{"formula": "Hf2Ir", "sg": "I4/mmm", "case": "(001) surface, 10.4 Å film", "xc": "MVS", "work function φ [eV]": 4.30}
{"formula": "FeCoPI", "sg": "Pmm2", "case": "sheet, 2 layers", "xc": "rev-vdW-DF2", "remark": "doubtful", "work function φ [eV]": 3.27}